Calculated properties

1. WNbS2Se2 [P3m1, #156]: GFN1-xTB (tight binding) DOS within ~0.4 eV of EF 0.525 states/eV per atom
2. YCI [C2/m, #12]: optB88-vdW DOS within ~0.4 eV of EF 0.261 states/eV per atom
3. Pt2SSe2Te [P3m1, #156], Br_S center, 1 of 4 replaced: PBE+D3(BJ) DOS within ~0.4 eV of EF 0.327 states/eV per atom
4. BeGeAsP [Pm, #6]: AM05 DOS within ~0.4 eV of EF 0.060 states/eV per atom
5. Si8C7Ge [Pm], Ga substituting for Si (site 1 of 8), 1 in 16: GGA-PBE DOS within ~0.4 eV of EF 0.015 states/eV per atom
6. SrCaIr3O8 [R3m, #160], N_O center (site 3 of 4), 1 of 16 replaced: r²SCAN DOS within ~0.4 eV of EF 0.434 states/eV per atom
7. Hf5Ga3 [P6_3/mcm, #193]: optB88-vdW DOS within ~0.4 eV of EF 0.678 states/eV per atom
8. FeI2 [P-3m1], neutral I vacancy, 24-atom cell: rev-vdW-DF2 DOS within ~0.4 eV of EF 0.821 states/eV per atom, near-EF spin polarization -26.04 %, total magnetic moment per cell 0.749 μB, highest spin moment of any atom 3.343 μB
9. Al2In4N3P3 [Cm]: DFT-LDA DOS within ~0.4 eV of EF 0.114 states/eV per atom
10. SnMoS4 [C2/m, #12]: PBE+D3(BJ) DOS within ~0.4 eV of EF 0.384 states/eV per atom
11. BC8 Ge: rSCAN DOS within ~0.4 eV of EF 0.145 states/eV per atom
12. TaWO4 [P-6m2, #187], Sb_Ta center, 1 of 4 replaced: optB88-vdW DOS within ~0.4 eV of EF 0.211 states/eV per atom
13. C14 Laves phase TiFe2 [P63/mmc]: GGA-PBE (remark: doubtful: the average over energy may be far from the value at the Fermi level itself, and can even change the other way) DOS within ~0.4 eV of EF 1.138 states/eV per atom
14. Hf2NbCN2 [P3m1, #156], Mo_Hf center (next to 6 N), 1 of 8 replaced: r²SCAN DOS within ~0.4 eV of EF 0.265 states/eV per atom
15. NbW2MoS8 [P3m1], neutral Nb-on-W antisite (site 2 of 2), 36-atom cell: GFN1-xTB (tight binding) DOS within ~0.4 eV of EF 0.376 states/eV per atom
16. Si7CGe6 [P1, #1], neutral Va_Ge center (site 2 of 6), 28 atoms per supercell: DFT-LDA DOS within ~0.4 eV of EF 0.201 states/eV per atom
17. CoNiSi [F-43m, #216], Bi_Si center, 1 of 8 replaced: GGA-PBEsol DOS within ~0.4 eV of EF 1.288 states/eV per atom, near-EF spin polarization -52.53 %, highest spin moment of any atom 1.247 μB
18. rock-salt ZrN [Fm-3m], O substituting for N, 1 in 16: DFT-LDA DOS within ~0.4 eV of EF 0.313 states/eV per atom
19. hexagonal VSi2: vdW-DF-C09 DOS within ~0.4 eV of EF 0.458 states/eV per atom
20. Bi5Si3 [Pm-3m, #221]: GGA-PBE (remark: doubtful) DOS within ~0.4 eV of EF 0.508 states/eV per atom
21. Pd3Ni3GeSi2 [P3, #143], Bi_Si center (next to 3 Ni and 6 Pd), 1 of 6 replaced: AM05 DOS within ~0.4 eV of EF 0.271 states/eV per atom
22. Co3Ir [P63/mmc], Cu substituting for Ir, 1 in 6: LAK DOS within ~0.4 eV of EF 0.709 states/eV per atom, near-EF spin polarization -63.87 %, total magnetic moment per cell 39.73 μB, highest spin moment of any atom 2.058 μB
23. ZrTi3Si4 [Pm, #6], vanadium atom occupying a Ti lattice site (site 3 of 3), 8.33% V doping: GGA-PBEsol DOS within ~0.4 eV of EF 0.433 states/eV per atom
24. B2 IrAl [Pm-3m], neutral Ir vacancy, 32-atom cell: DFT-LDA (remark: doubtful) DOS within ~0.4 eV of EF 0.202 states/eV per atom
25. TaWN2 [Pmm2, #25], Bi_Ta center (site 2 of 2), 1 of 6 replaced: GGA-PBE DOS within ~0.4 eV of EF 0.355 states/eV per atom
26. Ti2BiAlO6 [R3]: r²SCAN DOS within ~0.4 eV of EF 0.347 states/eV per atom, near-EF spin polarization 64.82 %, highest spin moment of any atom 0.780 μB
27. BaIn2SiGe [I4mm]: PW91 DOS within ~0.4 eV of EF 0.379 states/eV per atom
28. Ti3Ta3Al2C4 [P3m1, #156], Hf_Ti center (site 2 of 3), 11.1% Hf doping: rVV10 DOS within ~0.4 eV of EF 0.317 states/eV per atom
29. CuAg3 [Pm-3m, #221]: r2SCAN+D3(BJ)-ATM DOS within ~0.4 eV of EF 0.285 states/eV per atom, enthalpy of mixing ΔH_mix with respect to pure Fm-3m silver and Fm-3m copper 99.79 meV per atom
30. HfTi2TaSi8 [Pm, #6], neutral Va_Si center (site 3 of 8), 24 atoms per supercell: GGA-PBE DOS within ~0.4 eV of EF 0.306 states/eV per atom
31. Ga2AlN2As [P3m1], Mg substituting for Al, 1 in 4: GGA-PBE DOS within ~0.4 eV of EF 0.095 states/eV per atom
32. Ta3WN4 [P-6m2], O substituting for N (next to 3 Ta and 3 W), 25% O: DFT-LDA DOS within ~0.4 eV of EF 0.301 states/eV per atom